First-principles data

IrB (Cmcm)
functional: r2SCAN meta-GGA
DOS within ~0.4 eV of EF: 0.131 states/eV per atom

Al₃Ir (#194), indium incorporated on the aluminum sublattice (3-fold site), In doping level: 1.85%
functional: DFT (PBEsol)
remark: doubtful: the cells may differ in a second way, such as a distortion that only some of them made, so their differences needn't come from the stated change
DOS within ~0.4 eV of EF: 0.221 states/eV per atom

FeNi₅Pt (#44)
functional: DFT (PBEsol)
DOS within ~0.4 eV of EF: 1.294 states/eV per atom
spin polarisation in the vicinity of the Fermi level: -51.88 %
largest local magnetic moment (spin contribution): 2.721 Bohr magnetons
energy relative to the composition-weighted average of FeNi₆ and FePt₆ in their Immm forms: -5.714 meV per atom

CaCu₂Pt₃ (#191), neutral calcium on the copper site, 36-site supercell
functional: DFT (PBEsol)
DOS within ~0.4 eV of EF: 0.514 states/eV per atom

Pd9CuZn2 (P4/mmm), Ga substituting for Zn, 1 in 8
functional: HSE06 hybrid DFT
DOS within ~0.4 eV of EF: 0.627 states/eV per atom

Nb5Pt4Cu (P4/mmm)
functional: optB86b-vdW
DOS within ~0.4 eV of EF: 0.759 states/eV per atom

MoSe₂Te₂Ti (#12)
functional: r2SCAN+D3(BJ)
DOS within ~0.4 eV of EF: 0.629 states/eV per atom

In₃Y₂ (#43), cadmium incorporated on the indium sublattice (11-fold site), 1 out of 18
functional: N12
DOS within ~0.4 eV of EF: 0.722 states/eV per atom

hafnium lead carbide MAX phase
functional: TM
DOS within ~0.4 eV of EF: 0.376 states/eV per atom

MoNb₄Si₃ (#15), tungsten incorporated on the molybdenum sublattice, 1 out of 4
functional: r2SCAN meta-GGA
DOS within ~0.4 eV of EF: 0.548 states/eV per atom

MgCu4In (F-43m), Au substituting for Cu, 1 in 16
functional: r2SCAN meta-GGA
DOS within ~0.4 eV of EF: 0.379 states/eV per atom

P₂Pd₂Zr (#164), neutral carbon interstitial defect, 30-site supercell
functional: r2SCAN+SOC
DOS within ~0.4 eV of EF: 0.502 states/eV per atom